First-principles data

| Crystal | Symmetry | System | Method | Result |
|---|---|---|---|---|
| SrZnIrO5 | C2/c | 193Ir Mössbauer parameters | r2SCAN | electric quadrupole splitting at the iridium nucleus 1.98 mm/s; V_zz(Ir) 12.7 ×10²¹ V/m²; EFG asymmetry (Ir) 0.28 |
| Ca3Au2Al9 | Immm | 197Au Mössbauer parameters | r2SCAN | electric quadrupole splitting at the gold nucleus -0.92 mm/s; V_zz(Au) -8.01 ×10²¹ V/m²; EFG asymmetry (Au) 0.69 |
| Nb14MoIr | P4/mmm | 193Ir Mössbauer parameters | r2SCAN | electric quadrupole splitting at the iridium nucleus 0.06 mm/s; V_zz(Ir) 0.37 ×10²¹ V/m²; EFG asymmetry (Ir) 0.00 |
| NiIrZn | I4mm | 193Ir Mössbauer parameters | r2SCAN | electric quadrupole splitting at the iridium nucleus 1.29 mm/s; V_zz(Ir) 8.38 ×10²¹ V/m²; EFG asymmetry (Ir) 0.00 |
| Y3Au2Cd3 | P-62m | 197Au Mössbauer parameters | r2SCAN | electric quadrupole splitting at the gold nucleus 1.70 mm/s; V_zz(Au) 16.0 ×10²¹ V/m²; EFG asymmetry (Au) 0.00 |
| LaRh2IrAl4 | R-3m | 193Ir Mössbauer parameters | r2SCAN | electric quadrupole splitting at the iridium nucleus -0.45 mm/s; V_zz(Ir) -2.91 ×10²¹ V/m²; EFG asymmetry (Ir) 0.00 |
| Sr2PdAuP2 | P-6m2 | 197Au Mössbauer parameters | r2SCAN | electric quadrupole splitting at the gold nucleus 5.12 mm/s; V_zz(Au) 48.3 ×10²¹ V/m²; EFG asymmetry (Au) 0.00 |
| Sr2Au6Ga3 | R-3c | 197Au Mössbauer parameters | r2SCAN | electric quadrupole splitting at the gold nucleus 2.41 mm/s; V_zz(Au) 21.3 ×10²¹ V/m²; EFG asymmetry (Au) 0.64 |